Calculated properties

According to HSE06, a Be_Hf center in monoclinic hafnium(IV) oxide (net spin 0 μB at charge 0 and 1 μB at charge -1, in a metastable form at charge -1) (remark: it has rearranged away from the named sites; the same atoms are lower as another defect; one charge is never the lowest (negative U); such values missed their lab check) has a structural relaxation energy of the q = -1 state from the atomic positions of the q = 0 state of 3.96 eV.